Simulation summary

crystal	symmetry	theory	remark	mixing energy relative to PtS$_2$ and PtTe$_2$ in the P-3m1 structure [meV per atom]
Pt2TeS3	P-3m1	N12	doubtful: it includes the strain energy of another functional's geometry	23.98
Pt$_2$Te$_3$S	P-3m1, #164	r2SCAN+D3(BJ)	doubtful: the cell and its end members may not have kept one structure	55.79